Simulation summary

DFT (r2SCAN) predicts that a Si-for-As substitution (Si_As) (next to 2 Ga and 2 In) in In₃GaAs₃Bi (Amm2) (1 in 12) has a substitution energy of 1.0 eV.

PBE+D3(BJ) gives a Sb-for-Sn substitution (Sb_Sn) in kesterite CZTSe (I4̄) (1 in 4) (remark: doubtful: it includes the strain energy of another functional's geometry) a substitution energy of 1.1 eV.